Within r²SCAN+U, rhombohedral CoPdF6 (cobalt palladium fluoride) [R-3] (calculated at 600 K) is found to have an upper cut-off frequency enclosing 50% of the integrated spectral thermal conductivity κ(ω) for 100 nm grains of 74 cm⁻¹ and an upper cut-off frequency enclosing 90% of the integrated spectral thermal conductivity κ(ω) for 100 nm grains of 185 cm⁻¹.

Within r²SCAN+rVV10, orthorhombic SnAg2SeS2 [Cmc2_1] (remark: without LO-TO splitting) is found to have a top zone-centre optical mode of 364 cm⁻¹.

Within r²SCAN+U, InAlCr2O6 [R3] is found to have a phonon cutoff frequency of 712 cm⁻¹, an ω_LO,max at Γ of 705 cm⁻¹, a phonon band center of 415 cm⁻¹, a Debye temperature Θ_D based on the mean phonon frequency ⟨ω⟩ of 796 K, a maximum phonon gap of 16 cm⁻¹ and a vibrational energy at 0 K of 77.1 meV per atom.

tetragonal MgCdS2 (magnesium cadmium sulfide) [P-4m2] was studied in r2SCAN meta-GGA, where its phonon cutoff frequency equals 405 cm⁻¹, its ω_LO,max at Γ equals 405 cm⁻¹, its phonon band center equals 211 cm⁻¹, its Debye temperature Θ_D based on the mean phonon frequency ⟨ω⟩ equals 404 K, its maximum phonon gap equals 13 cm⁻¹ and its vibrational energy at 0 K equals 39.2 meV per atom.